Computed values

compound & symmetry & theory & remark & ΔH_mix relative to PdCuSi₄ (R3̄m) and PdCuGe₄ (R3̄m) [meV atom⁻¹] \\
\hline
CuPdSi₂Ge₂ & R3m & PBE & doubtful: the cell and its end members may not have kept one structure & 26.03 \\
CuPdSiGe₃ & R3m & r2SCAN+rVV10 & doubtful: the cell and its end members may not have kept one structure & 17.24 \\